Computed values

Q: What does optB88-vdW give for CrTiNbN3 [P3m1] (-3% biaxial strain in the (0001) plane, other dimensions held)?
A: The magnetic moment per atom is 0.35 μ_B/atom.

Task: estimate the r²SCAN result for Bi3 Br2 Ca6 Cl1 [P31m].
Answer: crystallographic density D_x 4.003 g/cm3, average nearest-neighbor distance 2.976 Å, a-axis length 8.187 Å, c 7.595 Å and average distance from the Bi site to its 6 nearest neighbors 3.146 Å

Task: estimate the r²SCAN result for Nb1 S8 Ti1 V2 [Pm].
Answer: maximum local spin moment 1.355 μ_B

Task: estimate the r²SCAN result for powellite (CaMoO4) (under biaxial strain of -1% in the (001) plane).
Answer: strain perpendicular to the (001) plane 0.784 %

Q: What does r²SCAN give for MgO [Pm-3n]?
A: The computed E_g (direct) is 3.395 eV.
In experiments on MgO (Fm-3m), the band gap is 7.7 eV (approximate).

Q: What does GFN1-xTB (tight binding) give for Sn3Si5 [P-43m]?
A: The B_0 is 73 GPa.

Q: What does PET-MAD-S 1.6 (machine-learned potential) give for Al1 B4 Zr1 [Pmmm] (under biaxial strain of +1% in the (001) plane) (remark: without LO-TO splitting)?
A: The maximum zone-center phonon frequency (no LO-TO splitting) is 877 cm^-1.

Q: What does MS2 give for C1 Ge4 Si5 [R3m] (uniaxial [0001] strain of -2%)?
A: The near-Fermi-level density of states (DOS, window half-width ≈ 0.2 eV) is 0.039 states/eV per atom.

Task: estimate the PBE result for CuAu-I AlGaAs2.
Answer: mean atomic volume 23.6 Å3/atom

Task: estimate the PET-OMat-S (machine-learned potential) result for Cu1 Pd3 [Pmmm].
Answer: B_0 156 GPa

Q: What does PBEsol give for Al1 B1 In1 N3 [P2_1] (uniaxial [010] strain of -1.2%)?
A: The first-shell B bond distance (max.) is 1.634 Å and the mean transverse normal strain is 0.293 %.

Q: What does AM05 give for C4 Ge3 Si6 Zr1 [R3m]?
A: The formation energy is 0.09 eV/atom.